DFT results

optB88-vdW//rev-vdW-DF2 gives the reaction Ru(C2H5)Cp(CO)2* + O* → Ru(C2H4)Cp(CO)2* + OH* on Ru(0001) precovered with 7.5 O per nm² (1.59 nm² cell) (remark: the same calculation in rev-vdW-DF2 missed its lab check on clean surfaces' barriers; the clean surface's cell may differ in width) a ΔEa,app (covered − clean), with gas-phase reference states of 1.57 eV. RPBE//rev-vdW-DF2 gives Mo(C6H6)2(a) → Mo(C6H6)(a) + C6H6(a) on Mo(110) precovered with 4.6 × 10¹⁴ NH/cm² (A = 1.75 nm²) (remark: the clean surface's value is doubtful; the saddle is mainly another motion than the bond's breaking; it binds differently on the clean surface) a ΔEa,app (covered − clean), with gas-phase reference states of 1.86 eV.